According to transition-state theory on optB88-vdW//r²SCAN+rVV10, the reaction [C5H13O2Si]* + Ru(chd)(CO)3 → [C5H13O2Si]Ru(chd)(CO)2* + CO (Ru(chd)(CO)3 = tricarbonyl(1,3-cyclohexadiene)ruthenium) at a full inhibitor layer of trimethoxy(propyl)silane (bound by Si(nPr)(OMe)3 + H* → SiC5H13O2* + CH4O; 2.8 per nm²) on a-SiO2 (4.1 OH/nm²) (1.45 nm² cell, gas at 10 Pa) (remark: not checked against measurements; one patch of a glass that a learned potential made; the slab has a lower form; with estimated vibrations) has an Arrhenius activation energy of the gaseous product's desorption step, 250 °C of 0.14 eV and a log10 of the first-order rate constant for desorption of the gaseous product in s⁻¹ at 250 °C of 10.7. According to transition-state theory on r²SCAN+rVV10, the reaction N-H* + PCl3 → N-PCl2* + HCl on amorphous Si3N4, surface groups: 4.3 NH2/nm² + 4.3 NH/nm² (1.16 nm² cell, gas at 10 Pa) (remark: not checked against measurements; its edge-sharing tetrahedra may be unusually reactive; one patch of a glass that a learned potential made; the adsorbed by-product has given its proton to another atom; the slab has a lower form) has an Arrhenius activation energy of the gaseous product's desorption step, 250 °C of 1.16 eV, a log10 of the pre-exponential of the product desorption step in s⁻¹ at 250 °C of 16.2 and a log10 of the first-order rate constant for desorption of the gaseous product in s⁻¹ at 250 °C of 5.1.